r2SCAN meta-GGA run on Mn4Cu3HoO12 in Im-3, cubic finished: average spin moment per Mn atom including induced moments = 2.49 μB
r2SCAN+U run on CoGa2F9 in C2/m finished: average spin moment per Co atom including induced moments = 4 μB
r2SCAN meta-GGA run on CoTaP in Pnma, orthorhombic finished: average spin moment per Co atom including induced moments = 0.73 μB
r2SCAN+rVV10 run on C18H34MnN4O14 in P-1, triclinic finished: average spin moment per Mn atom including induced moments = 5 μB
r2SCAN+U run on Fe(TeO3)F in P21/c finished: average spin moment per Fe atom including induced moments = 5 μB
r2SCAN meta-GGA run on PtCaBa2O6 in Fm-3m, cubic finished: average spin moment per Pt atom including induced moments = 1.98 μB
r2SCAN+U run on Li5CrO4 in P2/m finished: average spin moment per Cr atom including induced moments = 3 μB
r2SCAN meta-GGA run on MgAlVO4 in Imma finished: average spin moment per V atom including induced moments = 1.88 μB
r2SCAN+U run on Pd2EuSi2 in I4/mmm, tetragonal finished: average spin moment per Eu atom including induced moments = 7.26 μB
r2SCAN meta-GGA run on GaRuO4 in P21/c finished: average spin moment per Ru atom including induced moments = 2.61 μB
r2SCAN+U run on CuTm2B4O10 in P2_1/c, monoclinic finished: average spin moment per Cu atom including induced moments = 1 μB
r2SCAN+U run on La2MnO6 in C2/c finished: average spin moment per Mn atom including induced moments = 1 μB
r2SCAN meta-GGA run on HfRhBa2O6 in Fm-3m, cubic finished: average spin moment per Rh atom including induced moments = 1 μB
r2SCAN meta-GGA run on ZnPdTi in P-62m, hexagonal finished: average spin moment per Ti atom including induced moments = 0.67 μB
r2SCAN meta-GGA run on IrInSr2O6 in P2_1/c, monoclinic finished: average spin moment per Ir atom including induced moments = 2 μB
r2SCAN+U run on V2MnCs2O6Cl2 in Cmm2, orthorhombic finished: average spin moment per Mn atom including induced moments = 5 μB
r2SCAN+U run on CuK2Cs4Si2O8 in P4_2/mnm, tetragonal finished: average spin moment per Cu atom including induced moments = 1 μB
r2SCAN meta-GGA run on iron tetraboride (FeB4) in P6_3/mmc, hexagonal finished: average spin moment per Fe atom including induced moments = 1.1 μB
r2SCAN meta-GGA run on GaCo6V in P4/mmm, tetragonal finished: average spin moment per V atom including induced moments = 1.55 μB
r2SCAN meta-GGA run on AlCuAg2O4 in P2/m, monoclinic finished: average spin moment per Cu atom including induced moments = 1.86 μB
r2SCAN+U+rVV10 run on chalcophanite (ZnMn3O7·3H2O) finished: average spin moment per Mn atom including induced moments = 3 μB
r2SCAN meta-GGA run on V2IrSrO8 in P-3m1, trigonal finished: average spin moment per Ir atom including induced moments = 0.98 μB
r2SCAN+U run on NiTeF6 in R-3 finished: average spin moment per Ni atom including induced moments = 2 μB
r2SCAN meta-GGA run on IrRb2Cs3O6 in C2/m, monoclinic finished: average spin moment per Ir atom including induced moments = 1.97 μB